First-principles data

Task: estimate the r²SCAN+rVV10 result for Br8 Ca2 K1 Np1 (P2/m).
Answer: energy above hull 65 meV/atom, cohesive energy 3.92 eV/atom and density 3.99 g/cm³